First-principles data

| Formula | System | Theory | Remark | Result |
|---|---|---|---|---|
| W at the bcc Mo Σ13 (510)[001] symmetric tilt boundary | solute concentration at the boundary of 1 atom/0.76 nm² | DFT-PBEsol | the same calculation in r2SCAN missed its lab check | solute binding energy at the most stable site relative to a substitutional site in bulk Mo, negative if bound 0.03 eV |
| tantalum segregated at the Mo(110)∥Si-terminated 3C-SiC(111) coincidence interface | solute at the most compressed of the Mo sites, 0.84 nm² of interface per solute, matching 6:5 surface unit cells, rotated 19.5°, SiC at 2.3% and 0.2% strain | DFT-r2SCAN | not checked against measurements; an idealized interface, with no sites tried inside the SiC | segregation energy relative to a substitutional site in bulk Mo (negative = favorable segregation) 0.18 eV |
| F at the Mo(110)/β-Si3N4(0001) coincidence interface | most stable interstitial site, 1.05 nm² per solute atom, 15:2 coincidence of surface unit cells, 19.5° in-plane rotation, strain in Si3N4 of 3.6% and 1.5% | DFT-r2SCAN | not checked against measurements; an idealized interface, with no sites tried inside the Si3N4; a lower, rearranged form isn't counted | segregation energy relative to a substitutional site in bulk Mo (negative = favorable segregation) -4.49 eV |
| Ta at the coincidence interface of Mo(110) with N-terminated TiN(111) | one solute atom per 0.98 nm², matched at 14:13 surface cells, rotated by 0.8°, TiN strained by 0.2% and -2.7% | DFT-r2SCAN | not checked against measurements; an idealized interface, with no sites tried inside the TiN | solute binding energy at the most stable site relative to a substitutional site in bulk Mo, negative if bound -0.64 eV |
| F at the coincidence interface of Mo(110) with O-terminated α-quartz SiO2(0001) | substituting for Mo 0.6 Å from the interface plane, towards the SiO2, one solute atom per 1.19 nm², matched at 17:6 surface cells, rotated by 4.7°, SiO2 strained by -0.9% and -4.3% | DFT-r2SCAN | not checked against measurements; an idealized interface, with no sites tried inside the SiO2; the partner has distorted; the solute relaxes over 1 Å off that site | segregation energy relative to a substitutional site in bulk Mo (negative = favorable segregation) -4.30 eV |